Calculated properties

DFT (PBEsol) run on orthorhombic Fe4Pd2Pt3 (Fmm2) (remark: doubtful: the cell and its end members may not have kept one structure) finished: energy relative to the composition-weighted average of Fe4Pd5 and Fe4Pt5 in their I4/mmm forms = -5.791 meV/atom